DFT results

With mBEEF, we obtain for the manganese gallium silicide Mn₂Ga₂Si (P3̄m1) (antiferromagnetic order between adjacent (112̄0) planes) a magnetization M of 0.0 μ_B/atom.
With AM05, we obtain for the titanium molybdenum germanide Ti₂MoGe₆ (C222) a DOS near E_F (about ±0.2 eV) of 0.336 states/eV per atom.
With PBEsol, we obtain for the Rh-Al compound Rh₅Al₃ (Cmmm) a ΔH_f of -0.7 eV atom⁻¹.
With HSE06, we obtain for the magnesium zinc cadmium selenide Mg₄Zn₃CdSe₈ (C2) (uniaxially strained by +1.5% along [001]) a calculated direct band gap of 2.799 eV, a hole eff. mass (directional harmonic avg.) of 0.442 mₑ, a strain-induced change in total energy of 1.117 meV atom⁻¹ and a σ (uniaxial, tension positive) of 0.840 GPa.